DFT results

Calculations on Mg at the (11-21)[1-100] symmetric tilt grain boundary in hcp Ru (substituting for Ru, 1.19 solute atoms per nm²) with DFT (r2SCAN) yield a minimum Mg-Ru distance of 2.57 Å, a Bader charge on the magnesium solute of 1.59 e and an expansion normal to the boundary relative to the clean boundary of 0.01 Å.